| Formula | Space group | Case | Theory | Ionised-donor formation energy ΔE_f at the CB minimum [eV] |
|---|---|---|---|---|
| ordered Cs0.75K0.25Au | P4/mmm | Ca(K) | derived from the study of a defect (r²SCAN+rVV10, against HSE06's band edges) | 0.23 |
| GaCd2CuS4 | I-42m | In(Cd) | derived from HSE06, and from a hydrogen-like model (on r²SCAN's band mass), and from the study of a defect (r²SCAN, against HSE06's band edges) | 0.81 |
| chalcopyrite AgInS2 | I-42d | Cl on S's site | derived from HSE06, and from a hydrogen-like model (on r²SCAN+rVV10's band mass), and from the study of a defect (r²SCAN+rVV10, against HSE06's band edges) | 1.45 |
| Ge5Si67As6 | Cm | P on Si's site | derived from HSE06, and from a hydrogen-like model (on r²SCAN's band mass), and from the study of a defect (r²SCAN, against HSE06's band edges) | -0.46 |
| Sb2O3 (antimony sesquioxide) | P21/c | F(O) | derived from HSE06, and from the study of a defect (r²SCAN+rVV10, against HSE06's band edges) | 2.42 |
| SnTi5Ag12S18 | C2221 | Cl(S) | derived from HSE06, and from the study of a defect (r²SCAN+rVV10, against HSE06's band edges, with one trapped carrier's self-interaction removed) | 0.83 |
| LiCu4Cd10Ga5S20 | I-4 | In on Cd's site | derived from HSE06, and from the study of a defect (r²SCAN, against HSE06's band edges, with one trapped carrier's self-interaction removed) | 0.93 |